Calculated properties

The etch step (*O)SiF3 + H2(g) → *OH + SiHF3(g) (H2 breaking the last Si-O back bond; once the site has reacted with 2 HF) on low-cristobalite SiO<sub>2</sub>(101) carrying 4.9 single silanol (≡Si–OH) sites per nm² (lateral cell size: 1.63 nm²) was studied in transition-state theory on rev-vdW-DF2//r2SCAN+rVV10 (remark: r2SCAN+rVV10 missed its lab check on barriers), where its log10 reaction rate (s⁻¹ per free site, from gas, 1 Torr, 25 °C) equals -35.7, its log10 reaction rate (s⁻¹ per free site, from gas, 1 Torr, 250 °C) equals -19.5 and its log10 reaction rate (s⁻¹ per free site, from gas, 1 Torr, 600 °C) equals -10.9.
The etch step H2O2(g) → H2O (near the surface, with no covalent bond to it) + O (on its neighbour Si and the site's own Si), with the surface's Si-Si (the named bond) parted (the first reaction of H2O2 near the Si-Si back bond of (*Si)2Si(OH)2; once the site has reacted with 1 H2O) on Si(111) with one H on each top Si atom (in-plane supercell area: 1.15 nm2) was studied in transition-state theory on RPBE//r2SCAN+rVV10 (remark: r2SCAN+rVV10 missed its lab check on barriers; another bond may react more easily), where its log10 of the rate per empty site in s⁻¹ for gas-phase reactant at 1 Torr crossing the barrier at 25 °C equals -11.4, its log10 of the rate per empty site in s⁻¹ for gas-phase reactant at 1 Torr crossing the barrier at 250 °C equals -6.1, its log10 of the rate per empty site in s⁻¹ for gas-phase reactant at 1 Torr crossing the barrier at 600 °C equals -3.1 and its base-10 logarithm of the forward rate constant in s⁻¹ at 25 °C, with the adsorbed state as the initial state equals -2.9.